the intermediate in the aqueous cleavage of the Si-N bond of Si(CH3)(OH)2-NHSiH3 (a cluster model of SiCN) by HF with HCl, 3 further explicit waters, etchant at 1 mol/L, its parts already together, associative path; at this point: adduct / ωB97M-V/SMD//B3LYP-D4 / Si-N Wiberg bond order (bond to the leaving group): 0.35 / intrinsic atomic orbital charge on the central Si: 1.81 e / intrinsic atomic orbital charge on the leaving N: -0.95 e / Si-F Wiberg bond order (new bond): 0.51